KBe2BO3F2 [R32] | PBEsol (remark: doubtful) | hole effective mass m_h* harmonically averaged over directions 2.560 m_e
ZnCdSeTe [Pmm2, No. 25], under uniaxial strain of -1% in the [010] direction | GLLB-SC | hole effective mass m_h* harmonically averaged over directions 0.227 m_e
ordered Ga₀.₅Al₀.₅N [Cm, No. 8] | PBE | hole effective mass m_h* harmonically averaged over directions 0.579 m_e
Ba₂ZrSnO₆ (barium zirconium tin oxide) [P4/mmm, No. 123], +2.4% biaxial strain parallel to (001) | PBE (remark: doubtful) | hole effective mass m_h* harmonically averaged over directions 1.235 m_e
GeSn3S5Se3 [Pm] | optB88-vdW | hole effective mass m_h* harmonically averaged over directions 0.665 m_e
wurtzite GaN [P6₃mc, No. 186], -1.5% biaxial strain parallel to (0001) | PBE | hole effective mass m_h* harmonically averaged over directions 0.430 m_e | ΔE vs. the undeformed cell 6.882 meV atom⁻¹ | ⟨σ_∥⟩ (tension positive) -6.373 GPa [experiment: unstrained GaN (hexagonal, P63mc): hole mass 0.8 m_e (300 K)]
LaNbO₄ (lanthanum niobium oxide) [Pmc2₁, No. 26] | r²SCAN | hole effective mass m_h* harmonically averaged over directions 1.337 m_e
ordered Sn₀.₅Si₀.₅O₂ [C2, No. 5] | PBEsol (remark: doubtful) | hole effective mass m_h* harmonically averaged over directions 6.438 m_e
GaBiO4 [P3121] | LDA (remark: doubtful) | hole effective mass m_h* harmonically averaged over directions 5.123 m_e
ordered Mg₀.₂Zn₀.₈S [R3m, No. 160], +2% biaxial strain parallel to (0001) | PBE | hole effective mass m_h* harmonically averaged over directions 0.476 m_e
InGa₃AlP₅ (indium gallium aluminum phosphide) [R3m, No. 160], +2.25% biaxial strain parallel to (0001) | PBEsol | hole effective mass m_h* harmonically averaged over directions 0.237 m_e | ΔE vs. the undeformed cell 11.26 meV atom⁻¹ | ⟨σ_∥⟩ (tension positive) 3.654 GPa
cubic Sr2NiWO6 [Fm-3m], at 2 GPa | r²SCAN (remark: doubtful) | hole effective mass m_h* harmonically averaged over directions 0.671 m_e
GaAl4BN6 [Cm], at 6 GPa | PBE | hole effective mass m_h* harmonically averaged over directions 0.819 m_e
K3TaNb2O9 [Cm], +2% biaxial strain in the (100) plane, other dimensions held | PBE | hole effective mass m_h* harmonically averaged over directions 1.738 m_e
BaSrHf₂O₆ (barium strontium hafnium oxide) [P4/mmm, No. 123], sheared by +4.5% between the [001] and [110] axes | LDA | hole effective mass m_h* harmonically averaged over directions 1.287 m_e
SrAl₂TiO₆ (strontium aluminum titanium oxide) [P4/mmm, No. 123] | PBEsol (remark: doubtful) | hole effective mass m_h* harmonically averaged over directions 0.629 m_e
ordered CdSe₀.₈Te₀.₂ [I4̄m2, No. 119] | r²SCAN | hole effective mass m_h* harmonically averaged over directions 0.240 m_e
W3MoS8 [Imm2], -2% uniaxial strain along [100] | optB88-vdW | hole effective mass m_h* harmonically averaged over directions 0.746 m_e | ΔE vs. the undeformed cell 5.385 meV atom⁻¹ | tension-positive uniaxial stress -4.815 GPa
ordered ZnS₀.₅Se₀.₅ [P3m1, No. 156], (0001) plane strained biaxially by -3.6%, remaining dimensions unchanged | PBEsol | hole effective mass m_h* harmonically averaged over directions 0.320 m_e | ⟨σ_∥⟩ (tension positive) -7.143 GPa
GaAlAsSb [R3m] | PBEsol | hole effective mass m_h* harmonically averaged over directions 0.111 m_e | polycrystalline shear modulus in the Voigt-Reuss-Hill approximation 34.85 GPa | Hill-averaged Young's modulus 87.84 GPa | elastic stiffness constant C11 114.5 GPa | elastic stiffness constant C12 37.94 GPa
HfGeO₄ [P4̄m2, No. 115] | PBE (remark: doubtful) | hole effective mass m_h* harmonically averaged over directions 1.720 m_e
Li₂VNbO₆ (lithium vanadium niobium oxide) [R3̄, No. 148] | PBE+U (remark: doubtful) | hole effective mass m_h* harmonically averaged over directions 0.776 m_e
Sn₂ZrTiO₆ (tin zirconium titanium oxide) [Pmm2, No. 25], under uniaxial strain of -1.5% in the [010] direction | rev-vdW-DF2 (remark: doubtful) | hole effective mass m_h* harmonically averaged over directions 0.487 m_e
monoclinic NiWO₄, -3.6% strain along [001], no Poisson relaxation | PBEsol (remark: doubtful: the gap is so narrow that the bands may be inverted) | hole effective mass m_h* harmonically averaged over directions 0.940 m_e